PBE gives a (100) film of Ga2PAs (about 8 Å thick ({11-20} on the underlying hexagonal axes)) an electron affinity χ of 3.78 eV.
PBEsol predicts that the (11-20) surface of Sn2GeSeTe2 in P3m1 (4.3 Å film) has an electron affinity χ of 3.88 eV.
PBE gives the (001) surface of Sr2PdO3 in Immm (6.4 Å film) an electron affinity χ of 2.56 eV.
LDA predicts that the (110) surface of rutile-type SiO2 (5.9 Å film) has an electron affinity χ of 4.24 eV. When SiO2 (amorphous) is measured, the electron affinity is 0.9 eV (300 K, approximate).
HSE06 gives a sheet of monoclinic In4Te2SeS in Cm, no. 8 (1 layer) (remark: doubtful) an electron affinity χ of 3.88 eV.
r²SCAN gives the (0001) surface of ilmenite-type NbLiO3 in R-3, no. 148 (14.2 Å film) an electron affinity χ of 2.57 eV. When NbLiO3 (R3c) is measured, the electron affinity is 1.5 eV.
r²SCAN gives the (110) surface of R-Nb2O5 (7.3 Å film) an electron affinity χ of 3.96 eV. Measurements on Nb2O5 (phase not stated) find an electron affinity of 4.33 eV.
LDA predicts that the (010) surface of ZnGeN2 in P21/c (6.4 Å film) has an electron affinity χ of 4.51 eV.